With r2SCAN, we obtain for vacant O site in amorphous In–Ga–Zn oxide (In:Ga:Zn = 2:1:3) (162-atom cell, configuration 3) (remark: a learned potential made the glass; not checked against measurements) an arithmetic mean of the locally relaxed energies at all O sites, relative to the lowest-energy form found, at charge +2 of 1.79 eV and a σ_E over all O sites (q = +2, each only locally relaxed) of 0.71 eV.

Calculations on H_i defect in amorphous In-Ga oxide, cation ratio In:Ga = 3:1 (180-atom cell, configuration 2) with r2SCAN (remark: a learned potential made the glass; not checked against measurements) yield an arithmetic mean of the energies at all O sites, relative to the lowest-energy form found, at charge +1 of 0.88 eV and an energy scatter (1σ) over all O sites, charge +1 of 0.41 eV.

Calculations on oxygen vacancy in amorphous indium–zinc oxide (In:Zn atomic ratio 1:1) (162-atom cell, configuration 3) with r2SCAN (remark: a learned potential made the glass; not checked against measurements) yield an arithmetic mean of the locally relaxed energies at all O sites, relative to the lowest-energy form found, at charge +2 of 1.20 eV and a σ_E over all O sites (q = +2, each only locally relaxed) of 0.66 eV.

Calculations on vacant O site in amorphous In–Ga–Zn oxide (In:Ga:Zn = 3:2:1) (174-atom cell, configuration 1) with r2SCAN (remark: a learned potential made the glass; not checked against measurements) yield an arithmetic mean of the locally relaxed energies at all O sites, relative to the lowest-energy form found, at charge +2 of 1.19 eV and a σ_E over all O sites (q = +2, each only locally relaxed) of 0.60 eV.